{"compound": "rhombohedral ordered Hg₀.₂Cd₀.₈Se", "space_group": "R3m", "method": "derived from AMSET without the carriers' screening of phonons (r²SCAN's bands fitted to HSE06's, with spin-orbit coupling), and from the phonons' Boltzmann equation (r²SCAN+rVV10)", "p-type zT_max at 600 K with κ_lat extrapolated from 300 K": 0.329}
{"compound": "tetragonal Si₂BP", "space_group": "I4̄2d", "method": "derived from AMSET without the carriers' screening of phonons (r²SCAN's bands fitted to HSE06's, with spin-orbit coupling), and from the phonons' Boltzmann equation (r²SCAN)", "p-type zT_max at 600 K with κ_lat extrapolated from 300 K": 0.045}
{"compound": "tetragonal Mg₂HgCdS₄", "space_group": "I4̄2m", "method": "derived from AMSET without the carriers' screening of phonons (r²SCAN's bands fitted to HSE06's, with spin-orbit coupling), and from the phonons' Boltzmann equation (r²SCAN)", "p-type zT_max at 600 K with κ_lat extrapolated from 300 K": 0.243}
{"compound": "rhombohedral ordered Ga₀.₅Al₀.₅Sb", "space_group": "R3m", "method": "derived from AMSET without the carriers' screening of phonons (r²SCAN's bands fitted to HSE06's, with spin-orbit coupling), and from the phonons' Boltzmann equation (r²SCAN+rVV10)", "p-type zT_max at 600 K with κ_lat extrapolated from 300 K": 0.138}
{"compound": "Mg2NbN3", "space_group": "P21/c", "system": "temperature: 300", "method": "derived from AMSET without the carriers' screening of phonons (r²SCAN's bands fitted to HSE06's, with spin-orbit coupling), and from the phonons' Boltzmann equation (r²SCAN)", "p-type zT_max at 600 K with κ_lat extrapolated from 300 K": 0.109}
{"compound": "orthorhombic Li₂PtO₂", "space_group": "Immm", "method": "derived from AMSET without the carriers' screening of phonons (r²SCAN's bands fitted to HSE06's, with spin-orbit coupling), and from the phonons' Boltzmann equation (r²SCAN)", "p-type zT_max at 600 K with κ_lat extrapolated from 300 K": 0.053}
{"compound": "tetragonal AgGaGeS₄", "space_group": "I4̄", "method": "derived from AMSET without the carriers' screening of phonons (r²SCAN's bands fitted to HSE06's, with spin-orbit coupling), and from the phonons' Boltzmann equation (r²SCAN)", "p-type zT_max at 600 K with κ_lat extrapolated from 300 K": 0.301}
{"compound": "monoclinic In₂Te₂S", "space_group": "Cc", "method": "derived from AMSET without the carriers' screening of phonons (r²SCAN's bands fitted to HSE06's, with spin-orbit coupling), and from the phonons' Boltzmann equation (r²SCAN+rVV10)", "p-type zT_max at 600 K with κ_lat extrapolated from 300 K": 0.295}
{"compound": "orthorhombic BiInS₃", "space_group": "Pnma", "system": "temperature: 600, bands: hse06, carriers: holes, doping: 19", "method": "derived from AMSET without the carriers' screening of phonons (r²SCAN's bands fitted to HSE06's, with spin-orbit coupling), and from the phonons' Boltzmann equation (r²SCAN+rVV10)", "p-type zT_max at 600 K with κ_lat extrapolated from 300 K": 0.336}